According to DFT-HSE06, Ta5In3 (Cmmm) (on the lattice of Zr5In3) has a theoretical band gap E_g of 0.0 eV.
According to MACE-MPA-0+D3(BJ) (machine-learned potential), YAgSeTe (R-3m, rhombohedral) has an atomic volume of 26 Å³ per atom.
At the DFT (LDA) level, WMo (Fd-3m, cubic) shows a bulk modulus K of 320 GPa.
According to SevenNet-0 (machine-learned potential), Sc6Sn2C (P-3m1) has a bulk modulus K of 73 GPa.
At the DFT-HSE06 level, CuInSn6 (R-3, rhombohedral) (-2.4% [1-100] uniaxial strain) shows a stress along the uniaxial loading direction (positive for tension) of 0.979 GPa.
According to DFT-r2SCAN, CdZn3S3Se (Cm, monoclinic) (remark: without LO-TO splitting) has a maximum zone-center phonon frequency (no LO-TO splitting) of 321 cm-1.
At the DFT-PBEsol level, cubic potassium hexabromostannate (remark: doubtful) shows a hole conductivity effective mass (directional harmonic mean) of 1.028 mₑ.
According to DFT-r2SCAN, Mn2Cd5Ga (Pbam, orthorhombic) has a D_calc of 8.130 g/cc, an average distance from each atom to its closest neighbor of 2.886 Å, a length of lattice vector a of 6.020 Å, a lattice constant b of 12.08 Å, a cell length c of 4.166 Å and a mean Cd-site bond distance (CN = 12) of 3.002 Å.
According to vdW-DF-cx, Mg2CdZnTe4 (Cm, monoclinic) has a heat of formation of -0.6 eV/atom.
According to MACE-MPA-0 (machine-learned potential), TaIr (Cmcm, orthorhombic) (remark: without LO-TO splitting) has a maximum zone-center phonon frequency (no LO-TO splitting) of 134 cm-1.
According to DFT-r2SCAN, Fe3CoPd2 (C2/m, monoclinic) has a lowest Γ-point phonon frequency excluding acoustic modes (imaginary reported as negative) of 75.51 cm-1.
According to PBEsol+D3(BJ), SrGeF (R-3m, rhombohedral) (remark: doubtful: it includes the strain energy of another functional's geometry) has a heat of formation of -2.3 eV/atom.